Computed values

clean (110)-oriented InP surface, C atom (bonded to 3 H and C) of intact adsorbed EtSH, coverage 0.68 per nm²; r²SCAN ΔSCF on r²SCAN+rVV10 geometries (remark: its lab check passed, but had no case like this); C 1s XPS peak position on a binding-energy scale zeroed at the adsorbate-free surface's vacuum level and calibrated with one measured line 290.28 eV
2H-MoSe2, Na_i; DD-RSH-CAM (remark: a lower state may be missing; this method missed its lab check); q_max (stable charge states) 1 e; lowest thermodynamically stable charge state 0.00 e
bare β-Si3N4(0001), band of the antisymmetric C-H stretch of CH3 bonded to N (mixed with the symmetric C-H stretch of CH3 bonded to C; the lower in wavenumber of 2 such; 2 modes per cell) at the reacting site after the step Hf(NEtMe)4 → Hf(NEtMe)3* + NEtMe*, 1.5 nm² cell; DFT (PBEsol) (remark: the product may have lower forms); average length of the bonds undergoing the stretching vibration 1.109 Å
H-terminated Si(001)-(2×1) except at the reaction site, reaction H2O(g) → OH* + H* (dissociative adsorption) at neighbouring atoms of two dimers in one row (bare Si and bare Si), 2.36 nm² cell; ωB97M-V//r²SCAN+rVV10 (remark: r2SCAN+rVV10 missed its lab check on barriers); activation energy with respect to the adsorbed reactant 0.16 eV; ETS relative to separated reactants -0.81 eV; activation energy for the back reaction 2.42 eV